{"formula": "Ru5ZnAl7(231) surface", "sg": "P-1, triclinic", "xc": "r2SCAN", "workfunction [eV]": 4.76}